Calculated properties

DFT-PBEsol run on GeSi4 [Cm], neutral Si interstitial, 30-atom cell, Si-rich finished: defect formation energy = 3.3 eV
DFT-PBEsol run on LiCl [R3̄m, #166], neutral Cuᵢ, (111)-oriented, in-plane biaxial strain of +1%, supercell size 32 atoms finished: total spin moment ms of the cell = 0.999 μ_B, maximum spin magnetic moment on a single atom = 0.221 μ_B
PBE+D3(BJ) run on Sn2PtS2Se4 [Cm], sheet, 1 layer finished: IP = 5.7 eV
DFT-PBE run on AgSe₃ [Im3̄m, #229] (remark: doubtful: it includes the strain energy of another functional's geometry) finished: E_f = 0.1 eV atom⁻¹
DFT-PBEsol run on LiNbO3 [C2/c], (001) surface, 9.8 Å film finished: calculated band gap = 2.8 eV [experiment: bulk LiNbO3 (R3c): optical gap 3.9 eV (single crystal)]
r²SCAN+rVV10 run on Ag₂Ni₃Sn₂ [Cm, #8], (010) surface plane, 8.0 Å thick finished: electron work function = 4.6 eV
HSE06@PBE run on ordered In₀.₅Ga₀.₅P [P3m1, #156], (112̄0) surface plane, 8.1 Å thick finished: calculated band gap = 2.3 eV [experiment: In0.5Ga0.5P (phase not stated): band gap 1.83 eV (p-type)]
DFT-PBEsol run on ordered TiSi₀.₈₇₅Ge₀.₁₂₅ [C2/m, #12] finished: density of electronic states g(E) within roughly 0.4 eV on either side of the Fermi level = 0.600 states/eV per atom
DFT-HSE06 run on ilmenite-type MgSnO₃, (112̄0) surface plane, 10.7 Å thick finished: calculated smallest valence-to-conduction band gap at the same k-point = 2.779 eV
DFT-PBE run on InGa₂As₃ [Cm, #8], neutral V_{Ga}, simulation box of 30 atoms finished: average outward displacement of the defect's nearest neighbors = -0.243 Å, displacement d_max of the most displaced host atom = 0.301 Å
DFT (LDA) run on BN [P6̄m2, #187], nanosheet, 2L (remark: doubtful) finished: IP = 6.2 eV
DFT-PBE run on In2GaSb3 [I-4m2] finished: E_f = -0.1 eV atom⁻¹
DFT-PBEsol run on Ru₃Ga₄ [C2/m, #12], (001) surface plane, 9.6 Å thick finished: density of electronic states g(E) within roughly 0.2 eV on either side of the Fermi level = 0.891 states/eV per atom
DFT-PBE run on wurtzite ZnSe [P63mc], Sb substituting for Zn, 1 in 18 finished: lattice parameter along the a axis = 4.090 Å, unit cell dimension c = 6.741 Å, ⟨dNN⟩ (dopant site, 4-fold coordination) = 2.816 Å, volume change per atom = 3.343 %
DFT-PBE run on Ga₅AlN₅P [P3m1, #156], O_{N} (site 1 of 5), 20% O substitution finished: lattice parameter along the a axis = 3.333 Å, unit cell dimension c = 16.62 Å, ⟨dNN⟩ (dopant site, 4-fold coordination) = 2.071 Å, volume change per atom = 3.291 %
DFT-PBEsol run on Sc4InGa3N8 [P2/m] finished: atomic volume = 11 Å³ per atom
DFT (LDA) run on AlPO4 [I-4], neutral Al-on-P antisite, under -1.5% of biaxial strain in the (001) plane, 48-atom cell, from the pure elements (remark: doubtful: it includes the strain energy of another functional's geometry) finished: defect formation energy = 4.6 eV
DFT-PBEsol run on In₆PAs₃Sb₂ [P3m1, #156] finished: density of electronic states g(E) within roughly 0.4 eV on either side of the Fermi level = 0.483 states/eV per atom
DFT-r2SCAN run on Hf₂Ti₄C₃N₃ [Cm, #8], Fe_{Ti} (site 1 of 4), 12.5% Fe substitution finished: lattice parameter along the a axis = 15.96 Å, lattice parameter b = 3.105 Å, unit cell dimension c = 5.380 Å, ⟨dNN⟩ (dopant site, 6-fold coordination) = 2.164 Å, volume change per atom = -1.219 %
DFT-PBEsol run on ordered BeZn₂TeS₀.₅Se₁.₅ [Cm, #8] finished: E_f = -0.5 eV atom⁻¹
DFT-r2SCAN run on PtCu₅ [P3̄m1, #164] finished: density of electronic states g(E) within roughly 0.4 eV on either side of the Fermi level = 0.307 states/eV per atom
DFT-PBEsol run on InBP₂ [P3m1, #156], (112̄0) surface plane, 3.6 Å thick finished: surface energy γ = 0.2 J/m2
DFT (LDA) run on Al2O3 [R-3], neutral Al vacancy (site 2 of 3), 40-atom cell finished: average outward displacement of the defect's nearest neighbors = 0.108 Å, displacement d_max of the most displaced host atom = 0.340 Å
DFT-PBEsol run on ScZnInO4 [R3m], N substituting for O (next to 1 Sc and 3 Zn), 1 in 16 finished: calculated largest Eg near the Fermi energy = 1.014 eV, calculated ε(lowest unoccupied) − ε(highest occupied) = 0.000 eV
MACE-MPA-0 (machine-learned potential) run on ordered GaP₀.₅As₀.₅ [R3m, #160], neutral P_{As} (site 1 of 2), supercell size: 32 atoms, reference: pure elements finished: defect formation energy = -0.2 eV
DFT-PBE run on Zr2Co21B6 [Fm-3m] finished: lattice parameter along the a axis = 10.56 Å [experiment: a = 10.582 Å (Cr23C6 type (tau))]
PBE+U run on SrPbBa₂Ti₄O₁₂ [I4/mmm, #139] (remark: doubtful: it includes the strain energy of another functional's geometry) finished: enthalpy of mixing ΔH_mix from the P4/mmm end members SrBaTi₂O₆ and PbBaTi₂O₆ = -0.097 meV atom⁻¹
DFT-PBEsol run on ordered ZnSe₀.₂Te₀.₈ [R3m, #160], (112̄0) surface plane, 4.2 Å thick finished: surface energy γ = 0.3 J/m2
HSEsol run on In₂AlSb₃ [P3m1, #156], (112̄0) surface plane, 6.7 Å thick finished: IP = 5.1 eV
DFT-r2SCAN run on Fe₂CoNi₂ [I4/mmm, #139], Ag_{Ni}, site fraction 1/10 (remark: doubtful: it includes the strain energy of another functional's geometry) finished: energy of substitution = 1.2 eV
DFT-PBE run on TiTaC₂ [P4/mmm, #123], (110) surface plane, 13.3 Å thick finished: density of electronic states g(E) within roughly 0.2 eV on either side of the Fermi level = 0.312 states/eV per atom
DFT-PBEsol run on ordered Hg₀.₂₅Mg₀.₆₂₅Zn₀.₁₂₅S₀.₅Se₀.₅ [Imm2, #44] finished: directional harmonic mean hole mass ⟨1/mh*⟩⁻¹ = 0.380 mₑ, enthalpy of mixing ΔH_mix from the Amm2 end members HgZn₃S₂Se₂ and HgMg₃S₂Se₂ = 6.173 meV atom⁻¹